Relaxed structures from a DFT study of the reaction PH2C(CH3)3(g) → PH2* + C(CH3)3* (dissociative adsorption) at neighbouring atoms of two dimers in one row (bare Si and bare Si) on otherwise H-covered Si(001)-2×1

They can include metastable forms and reference structures, such as a clean host or a free molecule. Learned potentials proposed many of the starting structures, and made any amorphous part.

A slab (C4H57PSi112), relaxed in r2SCAN+rVV10 with the first 64 atoms held:
174
Lattice="15.3748 0 0 0 15.3748 0 0 0 27.5" pbc="T T F"
H 1.922 0.789 6
H 5.766 0.789 6
H 9.609 0.789 6
H 13.453 0.789 6
H 1.922 3.055 6
H 5.766 3.055 6
H 9.609 3.055 6
H 13.453 3.055 6
H 1.922 4.633 6
H 5.766 4.633 6
H 9.609 4.633 6
H 13.453 4.633 6
H 1.922 6.899 6
H 5.766 6.899 6
H 9.609 6.899 6
H 13.453 6.899 6
H 1.922 8.476 6
H 5.766 8.476 6
H 9.609 8.476 6
H 13.453 8.476 6
H 1.922 10.742 6
H 5.766 10.742 6
H 9.609 10.742 6
H 13.453 10.742 6
H 1.922 12.32 6
H 5.766 12.32 6
H 9.609 12.32 6
H 13.453 12.32 6
H 1.922 14.586 6
H 5.766 14.586 6
H 9.609 14.586 6
H 13.453 14.586 6
Si 1.922 1.922 6.968
Si 5.766 1.922 6.968
Si 9.609 1.922 6.968
Si 13.453 1.922 6.968
Si 1.922 5.766 6.968
Si 5.766 5.766 6.968
Si 9.609 5.766 6.968
Si 13.453 5.766 6.968
Si 1.922 9.609 6.968
Si 5.766 9.609 6.968
Si 9.609 9.609 6.968
Si 13.453 9.609 6.968
Si 1.922 13.453 6.968
Si 5.766 13.453 6.968
Si 9.609 13.453 6.968
Si 13.453 13.453 6.968
Si 0 1.922 8.327
Si 3.844 1.922 8.327
Si 7.687 1.922 8.327
Si 11.531 1.922 8.327
Si 0 5.766 8.327
Si 3.844 5.766 8.327
Si 7.687 5.766 8.327
Si 11.531 5.766 8.327
Si 0 9.609 8.327
Si 3.844 9.609 8.327
Si 7.687 9.609 8.327
Si 11.531 9.609 8.327
Si 0 13.453 8.327
Si 3.844 13.453 8.327
Si 7.687 13.453 8.327
Si 11.531 13.453 8.327
Si 7.657 0 9.688
Si 11.56 0.001 9.686
Si 15.341 0 9.686
Si 3.876 3.844 9.683
Si 7.65 3.844 9.682
Si 11.561 3.842 9.679
Si 15.343 3.842 9.679
Si 3.881 7.689 9.688
Si 7.655 7.687 9.685
Si 11.562 7.686 9.681
Si 15.342 7.688 9.682
Si 3.881 11.532 9.685
Si 7.651 11.531 9.686
Si 11.558 11.533 9.681
Si 15.342 11.533 9.681
Si 3.884 15.373 9.69
Si 1.921 3.839 10.956
Si 9.605 3.831 10.952
Si 1.923 7.69 10.957
Si 9.609 7.695 10.959
Si 1.923 11.536 10.953
Si 9.606 11.543 10.955
Si 1.924 15.372 10.958
Si 9.609 15.363 10.967
Si 5.763 3.84 11.128
Si 13.452 3.831 11.113
Si 5.772 7.702 11.136
Si 13.451 7.694 11.118
Si 5.764 11.536 11.136
Si 13.45 11.544 11.114
Si 5.774 15.361 11.141
Si 13.449 15.368 11.127
Si 1.921 1.919 12.274
Si 9.607 1.916 12.275
Si 1.916 5.763 12.266
Si 9.61 5.759 12.257
Si 1.919 9.615 12.269
Si 9.598 9.622 12.268
Si 9.587 13.448 12.295
Si 1.924 13.452 12.278
Si 5.768 1.919 12.532
Si 13.449 1.916 12.525
Si 5.749 5.77 12.524
Si 13.456 5.756 12.497
Si 5.786 9.619 12.55
Si 13.442 9.626 12.506
Si 13.432 13.451 12.536
Si 5.801 13.444 12.56
Si 11.433 5.742 13.738
Si 0.095 5.755 13.75
Si 0.091 9.626 13.745
Si 11.418 9.679 13.745
Si 0.105 1.917 13.765
Si 3.734 1.917 13.77
Si 7.798 1.898 13.774
Si 11.42 1.904 13.769
Si 7.788 5.728 13.757
Si 3.72 5.766 13.772
Si 3.732 9.618 13.766
Si 7.82 9.786 13.795
Si 7.821 13.348 13.831
Si 3.744 13.449 13.765
Si 11.4 13.427 13.78
Si 0.1 13.452 13.761
Si 8.474 7.738 14.774
Si 0.666 7.693 14.949
Si 10.878 7.708 14.892
Si 0.708 3.842 14.981
Si 3.116 3.84 14.986
Si 8.422 3.823 14.992
Si 10.828 3.836 14.981
Si 3.061 7.695 14.956
Si 0.707 11.533 14.983
Si 3.116 11.535 14.99
Si 10.703 11.537 15.018
Si 8.39 15.335 14.982
Si 0.715 15.37 14.984
Si 3.124 15.367 14.986
Si 10.8 15.359 14.986
Si 8.282 11.542 15.335
H 5.73 6.406 16.313
H 11.288 7.69 16.334
H 11.409 11.51 16.339
H 3.654 0 16.383
H 7.875 0.009 16.385
H 11.342 0.002 16.378
H 0.172 3.849 16.376
H 3.648 3.85 16.384
H 7.894 3.851 16.393
H 11.359 3.862 16.379
H 0.146 7.691 16.35
H 3.507 7.687 16.377
H 5.661 9.008 16.387
H 0.168 11.523 16.376
H 3.647 11.526 16.387
H 0.18 15.372 16.379
P 8.215 7.746 17.04
C 5.873 6.414 17.397
C 5.815 8.955 17.468
H 8.95 6.687 17.611
H 8.871 8.877 17.565
H 6.435 5.519 17.674
H 6.345 9.859 17.773
H 4.886 6.351 17.859
C 6.574 7.689 17.873
H 4.832 8.952 17.943
C 6.792 7.646 19.387
H 7.343 6.754 19.692
H 7.324 8.526 19.75
H 5.817 7.619 19.879
